Computed values

r2SCAN gives SnPtSrSiGe (P4mm, no. 99) ((2+2) SL) a crystallographic density D$_x$ of 7.701 g/cc, a mean distance to the closest neighbouring atom of 2.679 Å, a lattice parameter a of 4.526 Å, a c-axis length of 21.14 Å, a mean separation ⟨d⟩ between tin and its 4 closest neighbors of 2.789 Å and a mean separation ⟨d⟩ between silicon and its 4 closest neighbors of 2.559 Å.